Within HSE06 ΔSCF on r²SCAN geometries, a Zn atom (neighbours O at 1.92, 1.94 and 2.00 Å; H at 1.62 Å; nearest metal Ga at 2.98 Å; 1.62 Å from the defect) at interstitial H (charge -1; as H on metal; nearest metals Zn at 1.6 Å, In at 1.8 Å, Ga at 2.5 Å, Zn at 3.0 Å and In at 3.2 Å) in amorphous InGaZnO4 (cooled at 270 K/ps) (remark: not checked against measurements; a learned potential made the glass; usually not the lowest form at this charge; without the cell's charged background, about 0.2 eV higher per unit of positive charge) is found to have a ΔEB(Zn 2p) with respect to the pristine-film Zn average of 0.06 eV.